PET-MAD-S 1.6+D3(BJ) (machine-learned potential) gives RbYLuF7 in Amm2 (remark: without LO-TO splitting) a highest-frequency Γ mode without LO–TO splitting of 514 cm-1.

PBEsol gives Ga5AlP4As2 in No. 25 (remark: without LO-TO splitting) a highest-frequency Γ mode without LO–TO splitting of 430 cm-1.